r2SCAN+rVV10 gives the band of the O-H stretch of weakly hydrogen-bonded OH bonded to Si (the lower in wavenumber of 2 such; one mode per cell) at the reacting site after the step Hf-O-H* + ZrCl4 → Hf-O-ZrCl3* + HCl (earlier: HfCl4 binds at O-H and loses Cl as HCl, then H2O replaces the grafted group's Cl with OH, releasing HCl (three times)) on α-cristobalite SiO2(101) with 4.9 single silanols per nm² (1.6 nm² cell) (remark: the product may have lower forms) a mean length of the stretching bonds of 0.971 Å, a Cartesian force constant between the bond's two atoms (along the bond) of 45.1 eV/Å² and a hydrogen-bond length from H to Cl of 2.37 Å. rev-vdW-DF2 predicts that the band of the C-H stretch of CH3 bonded to Ru and Si (the 3rd highest in wavenumber of 3 such; one mode per cell) at the reacting site before the step Cl* + SiMe3* → SiMe3Cl (earlier: SiMe3Cl dissociates at its bond to Cl) on bare ruthenium (0001) substrate (supercell cross-section 1.0 nm²) has a mean length of the stretching bonds of 1.138 Å. r2SCAN+rVV10 predicts that the band of the symmetric C-H stretch of CH2 bonded to C and S (one mode per cell) at the reacting site after the step OH* + EtSH → SEt* + H2O on hydroxylated monoclinic HfO2(-111), with 2.3 terminal OH and 2.3 bridging OH per nm² (1.3 nm² cell) (remark: the product may have lower forms) has a mean length of the stretching bonds of 1.093 Å and a Cartesian force constant between the bond's two atoms (along the bond) of 30.1 eV/Å². DFT (PBEsol) gives the band of the Mo-C stretch of C bonded to Mo and O (the lower in wavenumber of 2 such; one mode per cell) at the reacting site after the step Mo(CO)6 → Mo(CO)5* + CO on β-Si3N4(0001) with 6.0 NH2 and 6.0 NH per nm² (1.5 nm² cell) (remark: the product may have lower forms) a mean length of the stretching bonds of 2.003 Å. DFT (PBEsol) gives the band of the Ge-H stretch of GeH bonded to two Ge and two Si (one mode per cell) at the reacting site after the step GeH3* → GeH* + H2(g) (at two bonded surface atoms (Ge-GeH3 and Ge-H)) on otherwise hydrogen-terminated Si(110) surface (supercell cross-section 1.3 nm²) (remark: the product may have lower forms) a mean length of the stretching bonds of 1.553 Å. rev-vdW-DF2 predicts that the band of the antisymmetric Hf-N stretch of N bonded to two C and Hf (mixed with the rock of CH3 bonded to N; one mode per cell) at the reacting site after the step N-H* + Hf(NMe2)4 → N-Hf(NMe2)3* + HNMe2 on (101̄0) surface of AlN with one NH₂ group bonded to each outermost aluminum and one hydrogen atom to each outermost nitrogen (supercell cross-section 0.9 nm²) (remark: the product may have lower forms) has a mean length of the stretching bonds of 2.093 Å. rev-vdW-DF2 gives the band of the O-H stretch of OH bonded to two Zr (the lower in wavenumber of 2 such; one mode per cell) at the reacting site after the step O-H* + HfCl4 → O-HfCl3* + HCl on OH-terminated monoclinic ZrO₂(1̄11) (4.5 bridging OH nm⁻²) (supercell cross-section 1.3 nm²) (remark: the product may have lower forms) a mean length of the stretching bonds of 0.978 Å. r2SCAN+rVV10 predicts that the band of the Ge-H stretch of GeH bonded to two Ge and Si (one mode per cell) on Si₀.₅Ge₀.₅(100)-(2×1):H (one H bonded to each dimer atom) (supercell cross-section 1.2 nm²) (remark: one random arrangement of the alloy) has a mean length of the stretching bonds of 1.541 Å and a Cartesian force constant between the bond's two atoms (along the bond) of 15.0 eV/Å². r2SCAN+rVV10 predicts that the band of the Ge-H stretch of GeH bonded to three Ge (2 modes per cell) at the reacting site before the step SiH3* → SiH* + H2(g) (at two bonded surface atoms (Ge-SiH3 and Ge-H)) on otherwise hydrogen-terminated Ge(110) surface (supercell cross-section 1.4 nm²) has a mean length of the stretching bonds of 1.542 Å and a Cartesian force constant between the bond's two atoms (along the bond) of 14.8 eV/Å². DFT (PBEsol) predicts that the band of the symmetric C-H stretch of CH3 bonded to Si (2 modes per cell) at the reacting site after the step O-H* + SiMe2(NMe2)2 → O-SiMe2(NMe2)* + HNMe2 on hydroxylated α-Al₂O₃(0001) (15.3 bridging OH/nm²) (supercell cross-section 1.4 nm²) (remark: the product may have lower forms) has a mean length of the stretching bonds of 1.104 Å. DFT (PBEsol) gives the band of the C-C stretch of CH3 bonded to C (mixed with the rock of CH3 bonded to C; one mode per cell) at the reacting site after the step AsH2C(CH3)3(g) → AsHC(CH3)3* + H* (at two bonded surface atoms (bare Al and bare As)) on clean AlAs(110) (supercell cross-section 1.4 nm²) (remark: the product may have lower forms) a mean length of the stretching bonds of 1.522 Å. DFT (PBEsol) predicts that the band of the symmetric Zn-F stretch of F bonded to two Zn (mixed with the skeletal bend at Zn bonded to two F and two O; 4 modes per cell) on fluorinated wurtzite ZnO(10-10), with 11.9 F per nm² (1.3 nm² cell) has a mean length of the stretching bonds of 1.943 Å. rev-vdW-DF2 gives the band of the antisymmetric Si-H stretch of SiH3 bonded to Si (one mode per cell) at the reacting site after the step Si2H6(g) → Si2H5* + H* (at the two atoms of one dimer (bare Si and bare Si)) on clean Si0.25Ge0.75(001)-2×1 (supercell cross-section 2.5 nm²) (remark: the product may have lower forms) a mean length of the stretching bonds of 1.496 Å. DFT (PBEsol) gives the band of the Si-H stretch of SiH bonded to Ge and two Si (one mode per cell) at the reacting site after the step SiH2Cl2(g) → SiHCl2* + H* (at the two atoms of one dimer (bare Si and bare Si)) on clean Si0.75Ge0.25(001)-2×1 (supercell cross-section 2.4 nm²) (remark: the product may have lower forms) a mean length of the stretching bonds of 1.507 Å.